1. H interstitial in amorphous In-Mg-Zn-O (In:Mg:Zn = 3:1:2), 12 sampled electron trap sites, E_F at the CBM: HSE06 (remark: a learned potential made the glass; not checked against measurements) sites stable in the +1 charge state, as a share of all sites 100 %
2. substitutional H on an O site in amorphous indium germanium oxide (In/Ge = 5/1), 12 sampled electron trap sites, E_F at the CBM: HISS (remark: a learned potential made the glass; not checked against measurements) sites stable in the +1 charge state, as a share of all sites 100 %
3. an O vacancy holding one H in amorphous In-Hf-Zn oxide (In:Hf:Zn = 3:1:2), 12 sampled sites that can trap electrons, Fermi level at the conduction band minimum: HISS (remark: a learned potential made the glass; not checked against measurements) sites stable in the +1 charge state, as a share of all sites 58 %, sites stable in the -1 charge state, as a share of all sites 42 %